Computed values

At the HSE06 on r2SCAN geometries level, an O atom (bonded to 2 Ga and 1 Zn at 1.80 to 2.00 Å) in amorphous InGaZnO4 (cooled at 3 K/ps) (defect-free, quenched sample 1) (remark: such values missed their lab check; a learned potential made the glass) shows a ¹⁷O NMR quadrupolar coupling parameter C_Q of 4.94 MHz.
According to r2SCAN with semicore states, an O atom (bonded to 2 In and 1 Ga at 1.93 to 2.14 Å) in amorphous In-Ga-Zn-O (In:Ga:Zn = 2:2:1) (non-defective cell, melt-quench realization 4) (remark: such values missed their lab check; a learned potential made the glass) has a ¹⁷O NMR quadrupolar coupling parameter C_Q of 5.01 MHz.
At the r2SCAN with semicore states level, an O atom (bonded to 1 In, 1 Ga and 1 Zn at 1.79 to 2.11 Å) in amorphous In-Ga-Zn-O (In:Ga:Zn = 1:2:1) (non-defective cell, melt-quench realization 1) (remark: such values missed their lab check; a learned potential made the glass) shows a ¹⁷O NMR quadrupolar coupling parameter C_Q of 6.06 MHz.
According to LAK on r2SCAN geometries, an O atom (bonded to 1 In, 1 Ga and 1 Zn; 3.46 Å from the defect) at an O vacancy holding two H (charge 0; as two H on metals; the missing O was bonded to 1 In, 1 Ga and 1 Zn; nearest metals Ga at 2.2 Å, Zn at 2.2 Å, In at 2.3 Å, Zn at 3.3 Å and Zn at 3.5 Å) in amorphous In-Ga-Zn-O (In:Ga:Zn = 1:3:6) (remark: such values missed their lab check; a learned potential made the glass) has a ¹⁷O NMR quadrupolar coupling parameter C_Q of 4.97 MHz.